HSE06 on r2SCAN geometries run on low-density amorphous InGaZnO4 (4.75 g/cm³), interstitial H (charge 0; as H on metal; nearest metals Zn at 1.8 Å, Zn at 1.8 Å, In at 2.7 Å, Ga at 2.9 Å and In at 3.1 Å) (remark: not checked against measurements; a learned potential made the glass; the structure isn't a minimum in HSE06; this form is never the stable one in HSE06) finished: rms width of the whole ESR spectrum from In, Ga and H hyperfine coupling = 16.9 mT, root-mean-square width of the entire electron spin resonance spectrum arising from indium, gallium and hydrogen hyperfine interactions (neglecting the nucleus that broadens it most) = 7.6 mT, participation ratio (PR) of the spin density as a fraction of a roughly 170-atom cell = 0.042
r2SCAN run on 4H-silicon carbide (P6_3mc, hexagonal), Au atom occupying a Si lattice site, at the h site of Si, total magnetic moment 2 μ_B for q = -1 and 1 μ_B for q = -2 (remark: from an extrapolated curve; such barriers missed their lab check, and real ones can be far lower) finished: height of the crossing point above the initial-state minimum in the configuration coordinate diagram, electron capture at q = -1 = 0.31 eV
r2SCAN ΔSCF run on HfO2/SiO2 (both amorphous) between (001)-oriented TiN electrodes with O added at an areal density of 1.7 nm⁻², O atom (bonded to 1 Si at 1.62 Å and 1 Ti at 1.84 Å with an angle of 133°; 2.0 Å into the amorphous SiO2 from the electrode's outer plane) in a stack (remark: atoms' shifts narrowly missed their lab check; one small model of the interface; the oxide's binding energies are probably too high) finished: O 1s CEBE (zero at E_F, scale calibrated to one measured line) = 530.31 eV
B3LYP-D4/C-PCM run on breaking of the Si-O bond in Si(OH)3-OB(OH)3⁻ (a model cluster for borosilicate glass) by HF2⁻ in aqueous solution, 1 M etchant, 3 more waters treated explicitly, associative channel (remark: this method missed its lab check; continuum solvation is poor at so high a charge) finished: ΔG at 25 °C from the lower to the upper of the two points defining the ωB97M-V barrier = 66.3 kJ/mol
r2SCAN+rVV10 run on Si(100)-(2×1) with 0.5 ML OH and 0.5 ML H, one of each per dimer, every OH on the same side of the dimer row, reaction O-H* + SiH2(NEt2)2 → O-SiH2(NEt2)* + HNEt2 (first ligand exchange), cell cross-section 1.18 nm² parallel to the surface (remark: this method missed its lab check on barriers) finished: overall activation energy, largest rise from any state to a later one, with desorption included = 0.48 eV
optB88-vdW//rev-vdW-DF2 run on dissociation of adsorbed AlH(Me-amd) into adsorbed AlH and adsorbed Me-amd on Al/Ni-terminated NiAl(110), Me-amd: N,N'-dimethylacetamidinate (remark: the same calculation in rev-vdW-DF2 missed its lab check; the saddle has no imaginary mode on a rigid slab) finished: activation barrier relative to the adsorbed reactant = 1.39 eV
r2SCAN+rVV10 run on single Cu adatom at a B-type step on Cu(111) with In in every other edge site (remark: this method missed its lab check on barriers; the adatom is metastable, as it's lower once it enters or rearranges the surface; the added element's arrangement is assumed) finished: upper-terrace diffusion barrier (hopping) = 0.051 eV, barrier to adatom hopping along the ascending step edge, on the lower terrace side = 0.374 eV, step-descent barrier by hopping, from the upper step edge = 0.556 eV, Ehrlich–Schwoebel barrier for hopping (step-descent saddle energy minus terrace saddle energy) = 0.461 eV, E_a for step descent by exchange (initial state at the upper step edge) = 0.065 eV, ES barrier for descent by exchange, E_saddle(step) − E_saddle(terrace) = -0.030 eV
ωB97M-V/SMD//B3LYP-D4 run on TS3 structure on the Zr–O cleavage pathway of Zr(OH)3-OZr(OH)3 (a molecular model of ZrO2) reacting with H3PO4 in water, 3 further explicit waters, etchant at 1 mol/L, a path on which the metal first binds the new group; at this point: 2 H transfers finished: Zr–O(leaving group) Wiberg bond index = 0.70, intrinsic atomic orbital partial charge on the central zirconium atom = 1.73 e, IAO atomic charge on the departing O atom = -0.84 e
PBEsol on r2SCAN geometries run on dinickel silicide (Pnma, orthorhombic), [010](101) slip, slip between adjacent atomic layers 0.77 Å apart, cell setting with b < a < c (remark: not checked against measurements) finished: unstable stacking-fault energy, also relaxed sideways = 768 mJ/m²
HSE06 on r2SCAN geometries run on heavily doped Si (Fd-3m) with Tl substituting for 1.56% of the host atoms (7.7×10²⁰ cm⁻³), neutral dopants on a regular lattice, r2SCAN cell of the dopant-free crystal, SOC off (remark: this method missed its lab check) finished: calculated band gap change of the undoped host at the same hole concentration in a jellium background = -0.007 eV, m*_opt (undoped host + jellium, same hole concentration) = 0.367 m₀, unscreened plasma energy of the undoped host at the same hole concentration with a jellium background = 1.70 eV
r2SCAN ΔSCF on HSE06 geometries run on amorphous Al2O3 film on amorphous Si3N4, Si atom (bonded to 3 N at 1.69 to 1.73 Å and 1 O at 1.76 Å; 0.2 Å into the amorphous Si3N4 from the interface) in a stack (remark: atoms' shifts narrowly missed their lab check; one small model of the interface; the frozen core made Si's shifts 12% too large in test molecules) finished: Si 2p core-level shift with respect to the mean binding energy in the a-Si3N4 interior = 0.25 eV
scalar-relativistic Hartree-Fock run on an isolated pair of neutral Y and Hf atoms, lowest electronic state found, relative to the separate atoms (remark: not checked against measurements) finished: potential energy of interaction with the atoms 0.35 Å apart = 9491.6 eV, potential energy of interaction with the atoms 0.4 Å apart = 6506.4 eV, potential energy of interaction with the atoms 0.45 Å apart = 4587.8 eV, potential energy of interaction with the atoms 0.5 Å apart = 3266.1 eV, potential energy of interaction with the atoms 0.6 Å apart = 1702.7 eV, potential energy of interaction with the atoms 0.7 Å apart = 963.6 eV
r2SCAN+rVV10 run on C2H2 adsorbed on Ru(0001), with a quarter layer of O in hcp hollows (2×2), coverage 0.99 per nm², intact finished: minimum C-Ru distance between adsorbate C and surface Ru = 2.04 Å, largest Δd(C-C) on adsorption = 0.187 Å, largest C-H bond length change upon adsorption = 0.029 Å
r2SCAN+rVV10 with HSE06 band edges run on cubic zinc telluride, Na atom occupying a Zn lattice site, μ_i = μ_i(pure element) for every species (remark: not checked against measurements) finished: midgap formation energy = -0.13 eV, lowest-formation-energy charge state at midgap = -1 e
unimolecular rate theory on CCSD(T)//PBE0-D3(BJ) run on gaseous SiH4, 10 Pa partial pressure, N2 buffer gas at 100 Pa (remark: the same calculation in ωB97M-V missed its lab check on main-group rates) finished: log₁₀ of the overall single-step unimolecular decomposition rate (s⁻¹) at 100 °C = -21.4, log₁₀ of the overall single-step unimolecular decomposition rate (s⁻¹) at 200 °C = -14.4, log₁₀ of the overall single-step unimolecular decomposition rate (s⁻¹) at 300 °C = -9.8, log₁₀ of the overall single-step unimolecular decomposition rate (s⁻¹) at 400 °C = -6.6, decomposition temperature at a total one-step unimolecular rate of 0.01 s⁻¹ = 640 °C
LDA run on Mg/Hf co-substituted wurtzite GaN with cation-site fractions of 8.33% Mg and 8.33% Hf, (0001)-oriented film at -2% biaxial strain, single Ga40Mg4Hf4N48 special quasirandom structure (remark: the same calculation in r2SCAN+rVV10 missed its lab check) finished: ε_xx^∞ (x ⊥ c) = 5.74, ion-clamped dielectric constant parallel to c = 6.06